Pt4CoNi (space group #129), +4.5% [110]/[001] shear strain by GGA-PBEsol → average nearest-neighbor distance ⟨dNN⟩ 2.546 angstrom, minimum first-shell distance around Pt 2.537 angstrom, longest Pt bond length in the first coordination shell 2.926 angstrom
GdNiO2 (space group #123), under 4 GPa by PBEsol+U → magnetization M 1.72 μB/atom